Simulation summary

## PbLa3O6 (R-3)
DFT-r2SCAN results
volume per atom: 18.0 A^3/atom